Calculated properties

Si, complex of substitutional gold and interstitial iron, charge -1, spin 2, about Cs symmetry, nucleus: Si with 4 Si at 2.36 Å, 6.05 Å from the atom with the most spin, mean of 2 alike by PBEsol on HSE06 geometries (remark: the ground state is unsure; another electronic state than HSE06's; not a gapped ground state in this method; the isotropic part lacks core polarization) → isotropic hyperfine constant a(²⁹Si) -6.58 MHz, axial component b of the ²⁹Si hyperfine tensor (A∥ = a + 2b) -0.45 MHz
a-In–Ga–Zn–O with cation ratio In:Ga:Zn = 2:1:3, In atom (bonded to 6 O; to 5 O without the defect; 3.06 Å from the defect) at interstitial H (charge -1; as a hydroxyl; nearest metals Zn at 2.5 Å, In at 2.7 Å, Zn at 2.7 Å, Zn at 2.8 Å and In at 3.1 Å) by r²SCAN (remark: such values missed their lab check, which had only other elements; a learned potential made the glass; metals trap two of the electrons, and in HSE06 such forms are almost never as stable as charge +1; includes a lasting rearrangement of the glass) → ¹¹⁵In quadrupolar coupling constant C_Q 292 MHz, asymmetry parameter of the nuclear quadrupole interaction 0.36
fluorinated monoclinic HfO2(001), with 7.6 bridging F per nm², then modified (added HF: 0.9 per nm²), recoil ejection of HfF3 from the surface, kick along the outward normal to the group HfF3 as a whole with ligands that it shared with its neighbours, which has 4 Hf-O and 2 F-Hf bonds to the surface and whose Hf lies 1.74 Å below the highest atom, 1.06 nm² cell at 0 K by PBEsol on r²SCAN geometries (remark: not checked against measurements) → neutral HfF3 removal energy at frozen geometry 13.39 eV
shorted metal-ferroelectric-metal structure of Pca2_1 ZrO2(001) with Al(110) as top and bottom electrodes, 8 cation planes thick, fcc Al strained to fit the film, abrupt single-domain model, polarization counted from cubic fluorite, polarized from bottom to top, with one O moved from the film's outermost layer into the electrode at the bottom interface, one per 80 Å², neutral cell by LDA on r²SCAN+rVV10 geometries (remark: the same calculation in r2SCAN+rVV10 missed its lab check; the electrode is strained by up to 6.5%; an electrode reconstructed) → ΔE for O transfer (film → electrode) 0.72 eV
amorphous Al2O3 with 7.2 F per nm², ligand transfer F* + NbCl5 → Cl* + NbFCl4, which hands Cl to a top Al atom (originally bonded to 2 O and 2 F), 1.11 nm² cell by HSE06-D3(BJ)//r²SCAN+rVV10 (remark: not checked against measurements; one patch of a glass that a learned potential made; the surface is metastable, as it has a lower form) → adsorption energy before reaction (negative if bound) -1.54 eV, ΔE (separated reactants → separated products) -0.01 eV, ΔE_rxn (separated reactants → adsorbed products, before desorption) -1.01 eV, product desorption energy 1.00 eV
H abstraction from H2O2* forming OOH* and H* on Rh(111) functionalized with 1.9 acac per nm², 1.57 nm² cell, acac: acetylacetonate by harmonic transition-state theory on optB88-vdW//rev-vdW-DF2 (remark: the same calculation in rev-vdW-DF2 missed its lab check on clean surfaces' barriers; any barrier to entering the layer is left out; only an estimate, as no saddle converged; may be too fast, as any rise to the separated fragments isn't counted; a reactant or product has no intact minimum; further bonds break past the saddle) → log10 γ (reaction probability per gas-phase collision with the surface, no blocking by the layer, 300 °C) -0.2
low-density a-InGaZnO4 model with ρ = 5.53 g·cm⁻³, Ga atom (bonded to 4 O; 3.35 Å from the defect) at two interstitial H from a split H2 (charge 0; as one H on metal and a hydroxyl; the metals nearest to either H are Zn at 1.6 Å, Ga at 2.4 Å, Zn at 2.5 Å, Ga at 2.6 Å and Zn at 2.7 Å) by r²SCAN (remark: not checked against measurements; a learned potential made the glass; with the core hole its sign may differ) → Ga 1s binding energy shift in the initial-state approximation, relative to the Ga mean in the pristine film 0.05 eV, Ga 1s binding energy shift without final-state effects, relative to the same atom in the absence of the defect 0.08 eV
clean GaN(10-10), F atom (in C5HF6O2; bonded to C; F-C 1.31 Å; one of 2 alike) of reacted hexafluoroacetylacetone (enol) (split into C5HF6O2 (on Ga and N) and H (on N)), surface coverage 1.01 nm⁻² by HSE06 ΔSCF on r²SCAN+rVV10 geometries (remark: its lab check passed, but had no case like this; other products may be lower) → EB(F 1s) (adsorbate-free surface E_vac = 0, calibrated to one experimental line) 693.61 eV
a free-standing (0001) film of 7 cation layers cut from α (corundum, R-3c) Al2O3, indexed on a 4.8 × 4.8 × 13.0 Å cell, 2×2 cell, bare, doped with 2 Mg for Al and 1 O vacancy per 78 Å² cell, dopants in the middle layers by one-shot HSE06 on r²SCAN+rVV10 orbitals and geometries (remark: not checked against measurements; the k-mesh can miss a band edge) → IP (average of both sides) 7.50 eV, electron affinity averaged over both surfaces 2.20 eV, theoretical VBM–CBM gap (counting any surface states) 5.30 eV
surface-fluorinated monoclinic ZrO2(-111) (F coverage: 18.0 atoms/nm²), reaction Zr* + 4 F* + 3 H2(g) → Zr vacancy + ZrH3F(g) + 3 HF(g) at a top Zr atom (originally bonded to 6 F; already out on the surface, 6.4 Å from its lattice site), reconstructed surface, 1.33 nm² cell by RPBE//r²SCAN+rVV10 (remark: r2SCAN+rVV10 missed its lab check on which materials etch; the surface has many rebuilt forms, and lower ones may exist; the surface is metastable, as it has a lower form) → overall reaction energy per removed atom 7.58 eV
the reaction TiCpCl3* → TiCpCl2* + Cl* on Al-terminated γ-TiAl(110) precovered with 17.5 Al per nm², 1.37 nm² cell by harmonic transition-state theory on RPBE//rev-vdW-DF2 (remark: may be too fast, as any rise to the separated fragments isn't counted) → log10 of the fraction of gas-phase collisions with the surface that lead to reaction at 300 °C -7.2
gas-phase dissociative electron attachment e⁻ + SbMe2(NEt2) → SbMe(NEt2)⁻ + CH3 by CCSD(T)//ωB97X-D3(BJ) (remark: not checked against measurements) → thermochemical threshold at 0 K 1.41 eV
reaction Ni(dmap)2* → Ni(CH3N(CH3)CH2C(CH3)O)(dmap)* + H* on Al/Ni-terminated NiAl(110) precovered with 12.2 Al per nm², 1.64 nm² cell, dmap: 1-dimethylamino-2-propoxide by RPBE//rev-vdW-DF2 (remark: the clean surface was searched harder than the layer; only an estimate, as no saddle converged; further bonds break past the saddle) → TS energy shift, covered minus clean surface, gas-referenced -0.63 eV
the reaction MoO2Br2* → MoOBr2* + O* on Mo(321) precovered with 5.4 Al per nm², 1.11 nm² cell by rev-vdW-DF2 (remark: this method missed its lab check on clean surfaces' barriers; it may split as it lands) → Ea from the adsorbed reactant 0.38 eV
cubic PtAl2 (Fm-3m), fluorite structure, uniaxial compression along [100], other stress components relaxed by r²SCAN (remark: past the first instability in r2SCAN) → min. phonon freq. (12% compressive strain, small-supercell q-points, excl. Γ acoustic modes, imaginary if < 0) 1.12 THz, min. phonon freq. (20% compressive strain, small-supercell q-points, excl. Γ acoustic modes, imaginary if < 0) -2.80 THz, min. phonon freq. (30% compressive strain, small-supercell q-points, excl. Γ acoustic modes, imaginary if < 0) -9.14 THz
Ga_As near the HfO2/GaAs(110) interface, 7.3 Å into the GaAs from interface 1, the upper (110) face of GaAs against HfO2, site bonded to 4 Ga by HSE (remark: one site in one model) → total spin magnetisation in charge state -2 0.00 μ_B, closest-neighbor bond length of the Ga atom, to another Ga, charge state -2 2.370 Å, IAO charge of the Ga atom, charge state -2 -0.39 e